Computed values

tellurantimony (Sb₂Te₃) by vdW-DF3-opt2 → net magnetic moment 0.00 μB/atom